Relaxed structures from a DFT study of Si on Ga's site next to a vacancy of Ga in GaP (F-43m)

They can include metastable forms, forms that only their symmetry keeps from distorting, and reference structures, such as a clean host or a free molecule. Many lattices were held, and may come from another functional. Learned potentials proposed many of the starting structures, and made any amorphous part.

A supercell with the defect (30 Ga, 32 P and 1 Si atoms, net moment 2 μB), relaxed in r2SCAN:
63
Lattice="0 0 10.9039 0 10.9039 0 -10.9039 0 0" pbc="T T T"
Ga -5.439 0.017 0.007
Ga -8.169 2.738 0.001
Ga -2.72 2.72 0.014
Ga -0.017 5.439 0.006
Ga -5.454 5.454 0.005
Ga -8.184 8.184 -0.001
Ga -2.738 8.17 0.001
P -9.544 1.364 1.365
P -4.094 1.39 1.399
P -6.802 4.084 1.371
P -1.391 4.095 1.399
P -9.537 6.813 1.369
P -4.084 6.802 1.37
P -6.813 9.537 1.37
P -1.364 9.544 1.365
Ga -8.177 0.009 2.728
Ga -8.174 5.432 2.724
Ga -5.431 8.174 2.724
Ga -0.009 8.177 2.727
Ga -2.716 0.037 2.758
Ga -0.037 2.717 2.757
Ga -5.417 2.806 2.803
Ga -2.808 5.418 2.803
P -6.802 1.368 4.083
P -1.383 1.384 4.149
P -9.545 4.089 4.087
P -6.779 6.779 4.136
P -1.369 6.803 4.082
P -9.53 9.53 4.087
P -4.088 9.545 4.087
P -4.043 4.043 4.286
Ga -0.011 0.011 5.441
Ga -8.171 2.727 5.429
Si -5.42 5.421 5.385
Ga -2.727 8.171 5.429
Ga -5.416 0.039 5.452
Ga -0.039 5.418 5.451
Ga -8.178 8.179 5.464
P -9.53 1.372 6.817
P -4.022 1.393 6.772
P -1.392 4.024 6.772
P -6.763 4.142 6.759
P -9.558 6.809 6.812
P -4.142 6.764 6.759
P -1.373 9.531 6.817
P -6.809 9.558 6.812
Ga -5.386 2.73 8.129
Ga -2.731 5.388 8.129
Ga -8.177 0.013 8.177
Ga -2.741 0.018 8.159
Ga -0.018 2.74 8.159
Ga -8.177 5.472 8.165
Ga -5.473 8.177 8.165
Ga -0.013 8.177 8.177
P -6.797 1.378 9.522
P -1.363 1.362 9.54
P -9.531 4.089 9.533
P -6.816 6.815 9.544
P -1.379 6.798 9.522
P -9.542 9.542 9.539
P -4.09 9.531 9.533
P -4.086 4.087 9.55
Ga -0.006 0.007 10.902

A supercell with the defect (30 Ga, 32 P and 1 Si atoms, net moment 2 μB), relaxed in HSE06:
63
Lattice="0 0 10.9039 0 10.9039 0 -10.9039 0 0" pbc="T T T"
Ga -5.438 0.017 0.006
Ga -0.005 0.005 0.001
Ga -8.17 2.735 0.001
Ga -2.721 2.721 0.015
Ga -0.017 5.438 0.006
Ga -5.455 5.454 0.005
Ga -8.183 8.183 -0.001
Ga -2.735 8.17 0.001
P -9.547 1.366 1.368
P -4.097 1.393 1.399
P -6.803 4.085 1.369
P -1.393 4.097 1.399
P -9.539 6.814 1.367
P -4.086 6.803 1.369
P -6.814 9.539 1.367
P -1.366 9.547 1.368
Ga -8.177 0.008 2.727
Ga -8.174 5.433 2.723
Ga -5.433 8.174 2.723
Ga -0.008 8.177 2.727
Ga -2.72 0.038 2.759
Ga -0.038 2.721 2.758
Ga -5.419 2.811 2.805
Ga -2.811 5.419 2.805
P -6.803 1.37 4.081
P -9.544 4.089 4.087
P -6.779 6.779 4.136
P -1.37 6.803 4.081
P -9.53 9.53 4.087
P -4.089 9.544 4.087
P -1.386 1.386 4.158
P -4.045 4.045 4.291
Ga -5.417 0.038 5.448
Ga -0.007 0.007 5.446
Ga -8.169 2.728 5.43
Si -5.423 5.423 5.381
Ga -0.038 5.418 5.447
Ga -2.728 8.17 5.43
Ga -8.178 8.178 5.467
P -9.527 1.371 6.817
P -4.016 1.393 6.771
P -1.391 4.017 6.771
P -6.761 4.148 6.753
P -9.56 6.806 6.812
P -4.148 6.761 6.753
P -1.371 9.527 6.817
P -6.806 9.559 6.812
Ga -5.386 2.736 8.126
Ga -2.736 5.386 8.127
Ga -8.175 0.01 8.179
Ga -2.734 0.014 8.162
Ga -0.013 2.733 8.163
Ga -8.175 5.471 8.165
Ga -5.471 8.175 8.165
Ga -0.011 8.175 8.179
P -6.795 1.38 9.518
P -1.362 1.362 9.541
P -9.531 4.089 9.532
P -4.088 4.087 9.55
P -6.816 6.816 9.543
P -1.38 6.795 9.518
P -9.543 9.543 9.539
P -4.089 9.531 9.531

A supercell with the defect (30 Ga, 32 P and 1 Si atoms, net moment 2 μB), relaxed in PBEsol:
63
Lattice="0 0 10.9039 0 10.9039 0 -10.9039 0 0" pbc="T T T"
Ga -5.44 0.016 0.008
Ga -8.17 2.74 0.001
Ga -2.721 2.72 0.01
Ga -0.017 5.439 0.007
Ga -5.452 5.452 0.006
Ga -8.184 8.184 -0.001
Ga -2.74 8.17 0.001
P -9.546 1.364 1.365
P -4.093 1.39 1.4
P -6.796 4.079 1.376
P -1.39 4.093 1.4
P -9.536 6.812 1.372
P -4.079 6.796 1.376
P -6.813 9.534 1.374
P -1.364 9.546 1.365
Ga -8.178 0.01 2.728
Ga -8.171 5.43 2.726
Ga -5.429 8.17 2.726
Ga -0.01 8.178 2.727
Ga -2.71 0.044 2.763
Ga -0.043 2.71 2.763
Ga -5.406 2.807 2.814
Ga -2.807 5.406 2.814
P -6.8 1.367 4.085
P -9.547 4.088 4.088
P -6.775 6.775 4.138
P -1.367 6.8 4.085
P -9.533 9.532 4.089
P -4.088 9.547 4.089
P -1.417 1.418 4.175
P -4 4 4.324
Ga -0.024 0.024 5.431
Ga -8.172 2.726 5.431
Si -5.409 5.409 5.388
Ga -2.726 8.173 5.431
Ga -5.412 0.045 5.462
Ga -0.044 5.413 5.46
Ga -8.178 8.178 5.463
P -3.994 1.43 6.731
P -1.428 3.994 6.73
P -9.537 1.375 6.816
P -6.763 4.136 6.764
P -9.559 6.808 6.815
P -4.135 6.764 6.764
P -1.375 9.538 6.816
P -6.809 9.559 6.814
Ga -2.756 0.033 8.144
Ga -5.38 2.718 8.121
Ga -0.033 2.756 8.144
Ga -2.719 5.379 8.121
Ga -8.181 0.016 8.174
Ga -8.176 5.471 8.166
Ga -5.471 8.176 8.165
Ga -0.016 8.181 8.174
P -6.798 1.377 9.522
P -1.366 1.366 9.531
P -9.535 4.088 9.531
P -4.086 4.086 9.545
P -6.815 6.815 9.547
P -1.377 6.798 9.521
P -9.543 9.543 9.54
P -4.089 9.535 9.531
Ga -0.011 0.011 10.898

A supercell with the defect (30 Ga, 32 P and 1 Si atoms, net moment 2 μB), relaxed in RPBE:
63
Lattice="0 0 10.9039 0 10.9039 0 -10.9039 0 0" pbc="T T T"
Ga -5.439 0.018 0.008
Ga -8.173 2.737 0
Ga -2.719 2.719 0.012
Ga -0.019 5.438 0.006
Ga -5.452 5.452 0.004
Ga -2.736 8.173 0
P -9.552 1.366 1.374
P -4.093 1.391 1.404
P -6.795 4.078 1.376
P -1.391 4.092 1.404
P -9.537 6.812 1.369
P -4.077 6.795 1.375
P -6.812 9.534 1.373
P -1.367 9.553 1.374
Ga -8.177 0.01 2.729
Ga -8.171 5.432 2.724
Ga -5.429 8.17 2.726
Ga -0.01 8.177 2.728
Ga -2.708 0.056 2.778
Ga -0.053 2.709 2.777
Ga -5.401 2.812 2.819
Ga -2.811 5.401 2.819
P -6.797 1.367 4.086
P -9.546 4.088 4.089
P -6.767 6.767 4.142
P -1.367 6.797 4.085
P -9.535 9.535 4.091
P -4.088 9.547 4.09
P -1.443 1.445 4.213
P -3.995 3.995 4.342
Ga -0.029 0.029 5.432
Ga -8.169 2.727 5.431
Si -5.407 5.407 5.386
Ga -2.726 8.17 5.431
Ga -5.4 0.055 5.463
Ga -0.054 5.4 5.462
Ga -8.176 8.177 5.463
P -3.963 1.457 6.707
P -1.455 3.963 6.706
P -9.534 1.375 6.817
P -6.756 4.143 6.757
P -9.563 6.802 6.811
P -4.143 6.757 6.757
P -1.375 9.535 6.817
P -6.802 9.562 6.811
Ga -2.755 0.041 8.137
Ga -5.371 2.72 8.111
Ga -0.04 2.754 8.137
Ga -2.722 5.37 8.11
Ga -8.179 0.014 8.174
Ga -8.175 5.469 8.163
Ga -5.469 8.175 8.163
Ga -0.014 8.178 8.174
P -6.792 1.379 9.516
P -1.364 1.363 9.535
P -9.54 4.087 9.526
P -4.085 4.084 9.546
P -6.815 6.814 9.545
P -1.38 6.792 9.515
P -9.543 9.543 9.54
P -4.087 9.54 9.526
Ga -0.009 0.009 10.902
Ga -8.183 8.184 10.902
